Compound	Space group	Case	Functional	Change in volume [%]
SnZnSe2	R3m	at 2 GPa	r²SCAN+D3(BJ)	-6.036
zirconia (ZrO2)	P42/nmc	under an applied pressure of 20 GPa	r²SCAN	-8.258
molybdenum dinitride (MoN2)	P63/mmc	under an applied pressure of 5 GPa	r²SCAN	-1.431
tetragonal platinum(II) sulfide	-	under an applied pressure of 6 GPa	r²SCAN	-3.983
Al5P2As2Sb	R3m	under an applied pressure of 3 GPa	r²SCAN	-3.630
Ga2GeSe	I-42d	under an applied pressure of 6 GPa	HSE	-8.146
Tl2Ga2S3Te	P3m1	under an applied pressure of 2 GPa	r²SCAN+D3(BJ)	-5.621
PbMg4SeTe4	I4/mmm	under an applied pressure of 4 GPa	r²SCAN	-6.680
In2PSb	R3m	under an applied pressure of 6 GPa	r²SCAN	-8.838
WMoS3Se	P3m1	under an applied pressure of 2 GPa	r²SCAN+D3(BJ)	-3.579
zinc silicon nitride (ZnSiN2)	R3m	under an applied pressure of 20 GPa	r²SCAN+D3(BJ)	-8.074
ScInN2	I41/amd	under an applied pressure of 2.5 GPa	r²SCAN	-1.223
dimanganese nitride (Mn2N)	P63/mmc	under an applied pressure of 4 GPa	r²SCAN	-1.131
PtRhB2	I-4m2	under an applied pressure of 4.5 GPa	r²SCAN	-2.359
α-krypton difluoride	-	under an applied pressure of 6 GPa	HSE06+D3	-24.09
InGa2Al3P6	P-4m2	under an applied pressure of 0.5 GPa	r²SCAN	-0.579
Mg2HfZr3In6	I4mm	under an applied pressure of 4.5 GPa	r²SCAN	-4.960
V5Mo2	I4/mmm	at 10 GPa	r²SCAN	-4.185
chalcopyrite copper indium sulfide	I-42d	under an applied pressure of 3 GPa	r²SCAN	-3.550
Pb2SnS2Te	P-3m1	under an applied pressure of 2 GPa	r²SCAN	-3.540
Pb2CdS2Se	P-3m1	under an applied pressure of 2 GPa	r²SCAN	-2.949
SrCaSb	I4/mmm	at 4 GPa	r²SCAN	-9.009
PbSnSSe	R3m	under an applied pressure of 1.5 GPa	r²SCAN	-3.125
InGa2N2As	P3m1	under an applied pressure of 10 GPa	r²SCAN	-7.234
cadmium diarsenide (CdAs2)	I4122	under an applied pressure of 4.5 GPa	GGA-PBEsol	-8.054
CdZn4Se4Te	R3m	at 1 GPa	r²SCAN	-1.671
Al8NP7	P-4m2	under an applied pressure of 3 GPa	r²SCAN	-2.827
HgZnSe2	P-4m2	at 1.5 GPa	r²SCAN	-2.433
Rb2CaCl2I2	I4/mmm	under an applied pressure of 4.5 GPa	r²SCAN	-15.84
SnSiGe2	P3m1	under an applied pressure of 3 GPa	r²SCAN	-4.050
YAu2Ge2	I4/mmm	under an applied pressure of 6 GPa	r²SCAN	-4.951
MgZnO2	P-4m2	under an applied pressure of 1.5 GPa	r²SCAN	-1.052